Calculated properties

Ta2MoCN2 (Amm2) / r2SCAN / Debye characteristic temperature from elastic data: 580.1 K
RuTi (Pm-3m), at the lattice parameters of RuAl / r2SCAN / Debye characteristic temperature from elastic data: 558.6 K
SiGe (P-6m2) / PBEsol / Debye characteristic temperature from elastic data: 449.4 K
NiCuAl2 (P4/mmm) / PBEsol / Debye characteristic temperature from elastic data: 494.2 K
AlPb3 (Pm-3m) / EAM (force field) / Debye characteristic temperature from elastic data: 131.4 K
HfNbN2 (P-6m2) / LDA / Debye characteristic temperature from elastic data: 602.7 K
wulfenite (lead molybdate) / PBEsol / Debye characteristic temperature from elastic data: 267.5 K [experiment: Debye temperature 190 K (scheelite, from elastic constants)]
SiSn (P-6m2), under biaxial strain of +0.75% in the (0001) plane / PBEsol / Debye characteristic temperature from elastic data: 308.4 K
HfWCN (P3m1) / PBEsol / Debye characteristic temperature from elastic data: 542.7 K
IrCu (P-6m2) / r2SCAN / Debye characteristic temperature from elastic data: 337.6 K
ScYAlN3 (P3m1) / r2SCAN / Debye characteristic temperature from elastic data: 731.8 K
Sn2GeSi (P-4m2), under biaxial strain of +2.4% in the (001) plane / PBEsol / Debye characteristic temperature from elastic data: 282.7 K
GaBAs2 (R3m) / PBEsol / Debye characteristic temperature from elastic data: 437.4 K
calcite-type AlBO3 (R-3c) / PBEsol / Debye characteristic temperature from elastic data: 1044 K
NbTiN2 (P-6m2) / PBEsol / Debye characteristic temperature from elastic data: 759.8 K
beryllium tungstate (BeWO4) (F-43m) / PBEsol / Debye characteristic temperature from elastic data: 347.5 K
IrRhCu2 (P3m1) / r2SCAN / Debye characteristic temperature from elastic data: 385.6 K
Al3BN2P2 (P-4m2), +2.4% uniaxial deformation along [001] / PBEsol / Debye characteristic temperature from elastic data: 791.1 K
NiAs-type PtSn / PBEsol / Debye characteristic temperature from elastic data: 236.1 K
CaPb (P4/mmm) / PET-OMAD-S (machine-learned potential) / Debye characteristic temperature from elastic data: 173.1 K
fergusonite lanthanum niobate, P = 8 GPa / PBEsol / Debye characteristic temperature from elastic data: 460.5 K
AuCu I / PBEsol / Debye characteristic temperature from elastic data: 215.3 K
α-tin, under biaxial strain of -0.5% in the (001) plane / PBEsol / Debye characteristic temperature from elastic data: 199.4 K [experiment: unstrained Sn (gray, Fd-3m): Debye temperature 210 K (calorimetric, low-temperature limit)]
LaSe (Fm-3m), on the lattice of LaSb / PBEsol / Debye characteristic temperature from elastic data: 199.3 K [experiment: unstrained LaSe (NaCl type, Fm-3m): Debye temperature 231 K (calorimetric, from specific heat at helium temperatures)]